First-principles data

SbAs3Se6 [P21/m] was studied in r2SCAN+rVV10 and r2SCAN, where its electron Frohlich coupling equals 0.797, its electron polaron binding equals 13 meV, its electron polaron mass equals 0.29 m_e, its hole Frohlich coupling equals 1.17, its hole polaron binding equals 20 meV and its hole polaron mass equals 0.70 m_e.